{"formula": "tungsten mononitride", "sg": "Pm3̄m", "case": "interstitial Pt diffusion", "xc": "r2SCAN", "Bader charge on Pt in the most stable configuration [e]": 0.39, "local magnetic moment on Pt in the most stable configuration [μB]": 0, "defect-induced volume change upon relaxation, lowest-energy state [Å³]": 8.6, "d_min(Pt-N) in the lowest-energy configuration [Å]": 2.05}
{"formula": "niobium diboride", "sg": "P6/mmm", "case": "Pt_B", "xc": "r2SCAN", "partial charge on platinum from Bader analysis [e]": -1.66, "atomic magnetic moment of platinum [μB]": 0, "relaxation volume [Å³]": 16.1, "minimum Pt-B distance [Å]": 2.01}